First-principles data

* tetragonal ZrTa$_{2}$N in P4/nmm, No. 129, dilute Fe dopant: r²SCAN solution energy of Fe relative to its pure element 0.67 eV, heat of solution of iron at its solubility limit 0.86 eV, V(cell with one Fe solute) − V(pristine cell) -5.8 Å³
* orthorhombic Hf$_{4}$SiC$_{2}$ in Cmcm, No. 63, dilute Fe dopant: r²SCAN solution energy of Fe relative to its pure element 0.86 eV, heat of solution of iron at its solubility limit 1.07 eV, V(cell with one Fe solute) − V(pristine cell) 0.0 Å³
* tetragonal Ti$_{4}$MoC$_{4}$ in I4/m, No. 87, dilute Fe dopant: PBEsol solution energy of Fe relative to its pure element 0.83 eV, heat of solution of iron at its solubility limit 0.91 eV, V(cell with one Fe solute) − V(pristine cell) -3.6 Å³
* orthorhombic Y$_{2}$Ge$_{5}$ in Pmmn, No. 59, dilute Fe dopant: r²SCAN solution energy of Fe relative to its pure element 1.38 eV, heat of solution of iron at its solubility limit 1.53 eV, V(cell with one Fe solute) − V(pristine cell) 1.1 Å³
* monoclinic HfTa$_{5}$C$_{6}$ in C2/m, No. 12, dilute Fe dopant: r²SCAN solution energy of Fe relative to its pure element 1.52 eV, heat of solution of iron at its solubility limit 1.52 eV, V(cell with one Fe solute) − V(pristine cell) -3.6 Å³
* rhombohedral ZrTiN$_{2}$ in R$\bar{3}$m, No. 166, dilute Fe dopant: r²SCAN solution energy of Fe relative to its pure element 0.38 eV, heat of solution of iron at its solubility limit 0.38 eV, V(cell with one Fe solute) − V(pristine cell) -4.0 Å³
* rhombohedral Ti$_{2}$WRh$_{9}$ in R3m, No. 160, dilute Fe dopant: r²SCAN solution energy of Fe relative to its pure element -0.22 eV, heat of solution of iron at its solubility limit 0.21 eV, V(cell with one Fe solute) − V(pristine cell) -1.6 Å³
* monoclinic Ti$_{4}$C$_{3}$ in C2/m, No. 12, dilute Fe dopant: r²SCAN solution energy of Fe relative to its pure element 1.79 eV, heat of solution of iron at its solubility limit 1.97 eV, V(cell with one Fe solute) − V(pristine cell) 9.1 Å³